First-principles data

Within HSE06, Ge11Si [C2] is found to have a computed largest spacing between adjacent energy levels near the Fermi level of 0.782 eV and a computed energy separation between the highest filled and lowest empty states of 0.782 eV.
Within r²SCAN, SnZnO2 (010) [Pm] (d_slab = 11.9 Å) is found to have an ionization potential (IP) of 4.5 eV.